We ran vdW-DF2 on orthorhombic Ti₂V₄Pd₃ (space group Fmm2) and found that its cell volume per atom is 15.8 Å³/atom. When monoclinic Y₂WO₆ (space group C2/m) is calculated with HSE06, the calculated band-gap energy is 3.34 eV. We ran HSE06 on AgCu (space group P4/mmm) (+1% uniaxial strain along [100]) and found that its calculated band-gap energy is 0.00 eV. We ran PBEsol+SOC on orthorhombic NdIr₂Cd (space group Pmma) (on the lattice of NdCo2Cd) and found that its DOS within ~0.2 eV of EF is 0.740 states/eV per atom.